- O_i in a melt-quenched a-InGaZnO4 model, dT/dt = -3 K/ps during the quench, at a site where it rests at charge 0 as a peroxide ion, with O bonded to Ga at 2.06 Å, In at 2.37 Å, In at 2.44 Å, and O bonded to Ga at 1.86 Å, In at 2.44 Å: HISS (remark: a learned potential made the glass; not checked against measurements, and a related check on crystals missed; a single hole may be bound too weakly; one site in one model) transition level below conduction band (-1/-2) 1.75 eV, transition level above valence band (-1/-2) 1.75 eV